Simulation summary

Cr5Mn (C2/m, #12) by HSE → electronic density of states near the Fermi level (within about 0.2 eV) 0.544 states/eV per atom
beta-NaFeO2-type GeN2Zn by SevenNet-l3i5+D3(BJ) (machine-learned potential) → enthalpy of formation -0.33 eV atom⁻¹
CoMnNi2Pd2Pt6 (Pm, #6) by MACE-MPA-0 (machine-learned potential) → θD^el 302.3 K
Mo3NbS4Se4 (Pmm2, #25), tellurium substituting for selenium (TeSe) (next to 3 Mo), 1 out of 8 by rVV10 → substitution energy E_sub 0.62 eV
Al5Ni4Rh (P4/mmm, #123) by r²SCAN+rVV10 → electronic density of states near the Fermi level (within about 0.2 eV) 0.376 states/eV per atom
Al4C6HfZr2 (R3m, #160), indium substituting for aluminum (InAl) (site 2 of 4), 1 out of 16 by mBEEF (remark: doubtful: it includes the strain energy of another functional's geometry) → substitution energy E_sub 2.56 eV
Zr2CuGe4 (Cmcm), (001) surface, 3.8 Å film by GGA-PBEsol → average nearest-neighbor distance 2.516 Å, film thickness (nucleus to nucleus) 2.566 Å, minimum atomic pair distance r_min 2.291 Å
H2O5SeV (P-1, #2), nitrogen substituting for oxygen (N_O) (next to 1 Se and 2 V), 1 out of 20 by rVV10 → lattice parameter a 5.849 Å, lattice parameter b 6.125 Å, lattice constant c 6.370 Å, average nearest-neighbor distance at the 3-coordinate dopant site 1.904 Å, volume change per atom -0.536 %